First-principles data

HSE06 (partly with r²SCAN force constants) + T-matrix and Boltzmann transport gives interstitial zinc in zincblende SiC (1×10²⁰ cm⁻³ of defects in the +2 charge state, neglecting phonon-carrier scattering) (remark: the same calculation in r2SCAN missed its lab check on dopants that give free carriers; the defect's scattering is probably a little low; may not be converged in the phonon mesh) a κ$_L$ (300 K, boundary MFP 20 nm) of 28.3 W/m·K, a κ$_L$ (300 K, boundary MFP 100 nm) of 58.3 W/m·K and a κ$_L$ (300 K, boundary MFP 1000 nm) of 95.8 W/m·K.